Calculated properties

Q: What does Tersoff (force field) give for GeSi2 [P-3m1] ((0001) plane strained biaxially by +3.6%)?
A: The lowest optical phonon at the zone centre (negative if imaginary) is 104.8 cm⁻¹.